Simulation summary

At the r²SCAN level, hexagonal SrPd3In3 intermetallic [No. 176] shows a bulk resistivity times mean free path along the axis where the product is largest of 52.2 ×10⁻¹⁶ Ω m².
According to r²SCAN, hexagonal BaPd3In2 intermetallic [No. 191] has a bulk resistivity times mean free path along the axis where the product is largest of 60.3 ×10⁻¹⁶ Ω m².